When a free-standing (011)-oriented film of polar orthorhombic HfO<sub>2</sub> (Pmn21, 5 cation layers thick) (indexed on a 3.4 × 5.1 × 3.8 Å cell, in-plane lattice relaxed, with areas as cut, bare, faces named by its polarization as cut) is calculated with LDA on r2SCAN+rVV10 geometries (remark: not checked against measurements), the energy of the crystal that it was cut from relative to the bulk monoclinic (P21/c) phase is 101.0 meV per cation.
We ran r2SCAN+rVV10 on an unsupported (110) nanosheet comprising 4 cationic layers of orthorhombic Pbcn-ZrO<sub>2</sub> (hkl in the 5.0 × 5.6 × 5.2 Å cell setting, 3 H<sub>2</sub>O/39 Å² adsorbed on each face) (remark: not checked against measurements) and found that its energy of the crystal that it was cut from relative to the bulk monoclinic (P21/c) phase is 142.5 meV per cation.
When a polar o-phase (Pca21) Hf<sub>0.5</sub>Zr<sub>0.5</sub>O<sub>2</sub> (111) film with 5 layers of metal ions and vacuum on both sides (polarization along the c axis, alternating Hf/Zr layers, coverage of 5 H<sub>2</sub>O per 45 Å² on each surface) is calculated with r2SCAN+rVV10 (remark: not checked against measurements), the energy of the crystal that it was cut from relative to the bulk monoclinic (P21/c) phase is 38.7 meV per cation.